| Compound | Symmetry | Case | Functional | Remark | Result |
|---|---|---|---|---|---|
| rhombohedral CaNiPI | R3m, rhombohedral | sheet, 3L | LDA | - | near-Fermi-level density of states (DOS, window half-width ≈ 0.2 eV) 0.837 states/eV per atom; maximum spin magnetic moment on a single atom 0.000 μB |
| HfSbCl | P3m1 | sheet, 2 layers | LDA | - | near-Fermi-level density of states (DOS, window half-width ≈ 0.2 eV) 0.547 states/eV per atom |
| rhombohedral tantalum sulfide TaS<sub>2</sub> | R-3m, rhombohedral | sheet, 4L | LDA | - | near-Fermi-level density of states (DOS, window half-width ≈ 0.2 eV) 0.490 states/eV per atom |
| rhombohedral GeGa<sub>2</sub>Te<sub>4</sub> | R3m, rhombohedral | sheet, 2L | vdW-DF-C09 | - | near-Fermi-level density of states (DOS, window half-width ≈ 0.2 eV) 0.272 states/eV per atom |
| orthorhombic ordered Zr<sub>0.5</sub>Ti<sub>0.5</sub>Si<sub>2</sub> (110) | F222, orthorhombic | film 8.6 angstroms in thickness | GGA-PBE | - | near-Fermi-level density of states (DOS, window half-width ≈ 0.2 eV) 0.641 states/eV per atom |
| Ni2Ge | P63/mmc | (10-10) surface, 7.0 Å film | GGA-PBE | - | near-Fermi-level density of states (DOS, window half-width ≈ 0.2 eV) 0.783 states/eV per atom |
| monoclinic tantalum tungsten titanium carbide Ta<sub>4</sub>WTiC<sub>6</sub> (010) | C2/m, monoclinic | film 9.4 angstroms in thickness | r2SCAN+rVV10 | - | near-Fermi-level density of states (DOS, window half-width ≈ 0.2 eV) 0.338 states/eV per atom |
| C54 TiSi2 | Fddd | (010) surface, 8.2 Å film | GGA-PBE | - | near-Fermi-level density of states (DOS, window half-width ≈ 0.2 eV) 0.539 states/eV per atom |
| MgPb | Pmma | (001) surface, 21.4 Å film | GGA-PBEsol | - | near-Fermi-level density of states (DOS, window half-width ≈ 0.2 eV) 0.421 states/eV per atom |
| hexagonal ordered NiAs<sub>0.5</sub>Sb<sub>0.5</sub> (11-20) | P-6m2, hexagonal | film 3.8 angstroms in thickness | GGA-PBEsol | - | near-Fermi-level density of states (DOS, window half-width ≈ 0.2 eV) 0.515 states/eV per atom |
| monoclinic NiCu<sub>3</sub> intermetallic | C2/m, monoclinic | - | GGA-PBEsol | - | near-Fermi-level density of states (DOS, window half-width ≈ 0.2 eV) 0.516 states/eV per atom; mean carrier speed at the Fermi energy 5.075 10⁵ m/s |
| orthorhombic W<sub>2</sub>Mo intermetallic | Fmmm, orthorhombic | (010) slab, film 4.5 angstroms in thickness | GGA-PBE | - | near-Fermi-level density of states (DOS, window half-width ≈ 0.2 eV) 1.045 states/eV per atom |
| Ta2Si | I4/mcm | (101) surface, 9.7 Å film | LDA | - | near-Fermi-level density of states (DOS, window half-width ≈ 0.2 eV) 0.821 states/eV per atom |
| NiAg3 | Pm-3m | (111) surface, 4.5 Å film | GGA-PBE | doubtful | near-Fermi-level density of states (DOS, window half-width ≈ 0.2 eV) 0.666 states/eV per atom |
| rhombohedral NiAl intermetallic | R-3m, rhombohedral | (11-20) slab, film 8.1 angstroms in thickness | GGA-PBEsol | - | near-Fermi-level density of states (DOS, window half-width ≈ 0.2 eV) 0.601 states/eV per atom |
| orthorhombic PtSi | Pnma | (001) surface, 11.8 Å film | GGA-PBEsol | - | near-Fermi-level density of states (DOS, window half-width ≈ 0.2 eV) 0.284 states/eV per atom |
| orthorhombic Zr<sub>2</sub>CSi | Pmc2<sub>1</sub>, orthorhombic | - | GGA-PBEsol | - | near-Fermi-level density of states (DOS, window half-width ≈ 0.2 eV) 0.246 states/eV per atom |
| tetragonal rubidium iron arsenide RbFe<sub>2</sub>As<sub>2</sub> (101) | I4/mmm, tetragonal | film 10.7 angstroms in thickness | GGA-PBEsol | - | near-Fermi-level density of states (DOS, window half-width ≈ 0.2 eV) 0.817 states/eV per atom; spin polarization near the Fermi level -48.19 %; maximum spin magnetic moment on a single atom 2.216 μB |
| orthorhombic AgInBi intermetallic | Imm2, orthorhombic | (100) slab, film 8.0 angstroms in thickness | GGA-PBEsol | - | near-Fermi-level density of states (DOS, window half-width ≈ 0.2 eV) 0.375 states/eV per atom |
| tetragonal copper lead oxide CuPbO<sub>2</sub> | P4mm, tetragonal | - | LDA | doubtful | near-Fermi-level density of states (DOS, window half-width ≈ 0.2 eV) 0.269 states/eV per atom |
| rutile VO<sub>2</sub> | P4<sub>2</sub>/mnm, tetragonal | - | LDA | - | near-Fermi-level density of states (DOS, window half-width ≈ 0.2 eV) 0.646 states/eV per atom; spin polarization near the Fermi level 58.84 %; maximum spin magnetic moment on a single atom 0.862 μB |
| MoPt2-type VPt2 | Immm | (010) surface, 9.6 Å film | GGA-PBEsol | - | near-Fermi-level density of states (DOS, window half-width ≈ 0.2 eV) 1.203 states/eV per atom |
| orthorhombic Ta<sub>3</sub>Mo<sub>2</sub> intermetallic | Fmmm, orthorhombic | (010) slab, film 9.2 angstroms in thickness | r2SCAN+rVV10 | - | near-Fermi-level density of states (DOS, window half-width ≈ 0.2 eV) 0.886 states/eV per atom |
| NiSi | - | (001) film, about 14 Å thick | r²SCAN | - | near-Fermi-level density of states (DOS, window half-width ≈ 0.2 eV) 0.385 states/eV per atom |
| WSi2 | - | (001) film, about 12 Å thick, with Ge for the outermost Si | GGA-PBEsol | - | near-Fermi-level density of states (DOS, window half-width ≈ 0.2 eV) 0.581 states/eV per atom |
| Ni2TlS2 | I4/mmm | - | GGA-PBE | - | near-Fermi-level density of states (DOS, window half-width ≈ 0.2 eV) 0.890 states/eV per atom |
| α-Ta<sub>2</sub>C | P-3m1, trigonal | - | GGA-PBE | - | near-Fermi-level density of states (DOS, window half-width ≈ 0.2 eV) 0.237 states/eV per atom; mean carrier speed at the Fermi energy 4.449 10⁵ m/s |
| TiN | P63/mmc | (10-10) surface, 5.0 Å film | r²SCAN | - | near-Fermi-level density of states (DOS, window half-width ≈ 0.2 eV) 0.320 states/eV per atom |
| tetragonal Ti<sub>2</sub>Ag intermetallic | I4/mmm, tetragonal | (001) slab, film 18.1 angstroms in thickness | GGA-PBE | - | near-Fermi-level density of states (DOS, window half-width ≈ 0.2 eV) 1.333 states/eV per atom |
| B20 MnSi (001) | - | film 6.7 angstroms in thickness | GGA-PBEsol | - | near-Fermi-level density of states (DOS, window half-width ≈ 0.2 eV) 0.599 states/eV per atom; spin polarization near the Fermi level -36.43 %; maximum spin magnetic moment on a single atom 2.572 μB |
| orthorhombic ordered Ta<sub>0.5</sub>Nb<sub>0.5</sub>N (100) | Imm2, orthorhombic | film 7.4 angstroms in thickness | GGA-PBE | - | near-Fermi-level density of states (DOS, window half-width ≈ 0.2 eV) 0.530 states/eV per atom |
| hexagonal ZrSSe | P6<sub>3</sub>mc, hexagonal | - | r²SCAN | doubtful | near-Fermi-level density of states (DOS, window half-width ≈ 0.2 eV) 0.084 states/eV per atom |